Calculated properties

r2SCAN with HSE06 band edges run on CuAu-ordered GaAlAs2 (P-4m2), Ta on Al's site, an ordered alloy (remark: such peaks were too low in GaN) finished: vertical emission energy for radiative electron capture by the +1 state = 0.91 eV
ωB97M(2) with measured sublimation enthalpies run on the reaction RuCp2(g) + 9 O2(g) → Ru(s) + 8 CO2(g) + 2 CO(g) + 5 H2(g) (remark: the same calculation in ωB97M-V missed its lab check) finished: ΔH(298 K) of reaction = -36.20 eV
ωB97X-D3(BJ) run on gaseous AlCl2(StBu)⁺, doublet, cation of: (tert-butanethiolato)dichloroaluminium finished: vibrational zero-point energy = 3.466 eV
r2SCAN-D4/SMD//B3LYP-D4 run on NH3 attack on Si(OH)3-F with Si–F cleavage in water, 3 extra explicit H2O, [etchant] = 1 M, associative pathway (remark: this method missed its lab check; the change with temperature is unreliable) finished: log10 of the Eyring rate constant per bond (s⁻¹) at 80 °C and 1 M etchant = 2.0
rev-vdW-DF2//r2SCAN+rVV10 run on bare Mo(110) surface, reaction Ru(EtCp)2 → Ru(EtCp)* + EtCp* (Ru(EtCp)2 = bis(ethylcyclopentadienyl)ruthenium) at a full inhibitor layer of butylphosphonic acid (bound by BuPO3H2 → PC4H10O3* + ½ H2; 5.9 per nm²), less one molecule per cell,, 1.54 nm² periodic slab model (remark: not checked against measurements; a surface atom is drawn up, over an unknown barrier; from a constrained structure, not a true saddle; its electronic state is in doubt; the reference layer relaxed to a lower form) finished: transition-state level, with the zero of energy at the separated reactants = 8.53 eV, activation barrier from the adsorbed state = 9.09 eV, transition-state energy difference between the inhibited and uninhibited surfaces (inhibited − uninhibited, each at its best site) = 10.69 eV
ωB97M-V/SMD//B3LYP-D4 run on the first transition state in the aqueous cleavage of the Si-Cl bond of Si(OSiH3)2(OH)-Cl (a cluster model of SiO2 with leftover Cl) by acid hydrolysis with H3O⁺, 3 further explicit waters, etchant at 1 mol/L, associative path; at this point: Si-O forms finished: Wiberg bond order (WBO) of the silicon–chlorine bond to the leaving group = 0.72, net atomic charge of the silicon centre from intrinsic atomic orbitals = 1.77 e, IAO partial charge of the leaving chlorine atom = -0.44 e, WBI(Si–O, forming) = 0.21
transition-state theory on optB88-vdW//r2SCAN+rVV10 run on a-SiO2 (4.1 OH/nm²), reaction O-H* + Mo(C6H6)2 → O-Mo(C6H6)(C6H6·H)* at a full inhibitor layer of bis(dimethylamino)dimethylsilane (bound by SiMe2(NMe2)2 + H* → SiC4H12N* + C2H7N; 2.1 per nm²), surface cell area 1.45 nm², p = 10 Pa (remark: not checked against measurements; one patch of a glass that a learned potential made; the slab has a lower form; with estimated vibrations) finished: log10 of the rate constant from the adsorbed state in s⁻¹ at 250 °C = -9.8
HSE06 hybrid DFT run on ZrO2 (P42/nmc), Nb on Zr's site (remark: this method missed its lab check on levels) finished: FWHM at 300 K of the luminescence from hole capture by a centre of charge 0 = 0.73 eV
r2SCAN meta-GGA run on monoclinic hafnium dioxide (P21/c), aluminum-hydrogen pair (Al_Hf–H_i), charge 0, atom: Al with 6 O at 1.87 to 2.18 Å, part of the defect finished: net Bader charge on Al in the ground state = 2.52 e
r2SCAN meta-GGA run on rutile TiO2 (P42/mnm), Br on O's site finished: number of unpaired electrons per defect of charge +1 = 0.0, number of unpaired electrons per defect of charge 0 = 1
r2SCAN meta-GGA run on a-In–Ga–Zn–O with cation ratio In:Ga:Zn = 1:1:4, O atom (neighbours Ga at 1.90 Å (which has 3 O), In at 2.10 Å (4 O), In at 2.20 Å (6 O), Zn at 2.24 Å (4 O); 2.75 Å from the defect) at an O vacancy (charge +1; the missing O was bonded to 1 In, 1 Ga and 1 Zn; nearest metals Ga at 1.7 Å, In at 2.1 Å, Zn at 2.4 Å, In at 3.5 Å and In at 3.5 Å) (remark: not checked against measurements; a learned potential made the glass; it may ionize in a larger cell; this form is never the stable one in HSE06) finished: ¹⁷O Fermi contact term = -53.7 MHz, principal ¹⁷O HFCC (smallest in magnitude) = -46.0 MHz, ¹⁷O hyperfine coupling A_yy (intermediate-magnitude principal value) = -46.3 MHz, ¹⁷O HFC tensor principal value of greatest magnitude = -68.8 MHz
LDA on r2SCAN geometries run on zinc(II) selenide (F-43m), glide on (111) with slip vector 1/2[1-10], shuffle-type slip, 2×10²⁰ h⁺/cm³ of free carriers (remark: not checked against measurements) finished: unstable stacking-fault energy, also relaxed sideways = 751 mJ/m²
r2SCAN+rVV10//rev-vdW-DF2 run on the reaction Ir(acac)(CO)2* → Ir(CO)2* + acac* on Si-terminated IrSi(011) (axes b < a < c), acac: acetylacetonate (remark: this method puts whole depositions too far uphill) finished: reaction energy relative to isolated adsorbed species, without coadsorbate interactions = -1.43 eV
r2SCAN with a full core hole run on a-InZnO (In:Zn = 1:1), O atom (neighbours In at 2.05 Å (which has 5 O), In at 2.09 Å (5 O), In at 2.18 Å (6 O); 2.54 Å from the defect) at an O vacancy (charge 0; the missing O was bonded to 4 In; nearest metals In at 1.9 Å, In at 2.1 Å, In at 2.2 Å, In at 2.4 Å and Zn at 3.5 Å) (remark: such values missed their lab check; a learned potential made the glass; it may ionize in a larger cell) finished: O K-edge absorption onset shift relative to the same atom without the defect = -0.38 eV, O K-edge XANES centroid shift (same atom, with defect minus without) = -0.27 eV
HSE06 on r2SCAN geometries run on amorphous InGaZnO4 (cooled at 3 K/ps), O atom (bonded to 2 Ga and 2 Zn; 2.68 Å from the defect) at an O vacancy holding one H (charge +1; as H on metal; the missing O was bonded to 1 In and 2 Ga; nearest metals Ga at 1.5 Å, Ga at 2.0 Å, In at 2.5 Å, In at 3.2 Å and Ga at 3.6 Å) (remark: such values missed their lab check; a learned potential made the glass; includes a lasting rearrangement of the glass) finished: ¹⁷O NMR quadrupolar coupling parameter C_Q = -2.67 MHz
transition-state theory on rev-vdW-DF2//r2SCAN+rVV10 run on amorphous Si3N4 with surface densities of 4.3 NH2 and 4.3 NH per nm², reaction [C5H7O2]* + Mo(C6H6)2 → [C5H7O2]Mo(C6H6)* + C6H6 at a full inhibitor layer of acetylacetone (enol) (bound by Hacac + NH2* → C5H7O2* + NH3; 3.4 per nm²), less one molecule per cell,, surface cell area 1.16 nm², p = 10 Pa (remark: not checked against measurements; a structure isn't fully relaxed; from a constrained structure, not a true saddle; its edge-sharing tetrahedra may be unusually reactive; one patch of a glass that a learned potential made; the slab has a lower form; with estimated vibrations) finished: log10 of the reactive sticking coefficient at 250 °C = -11.3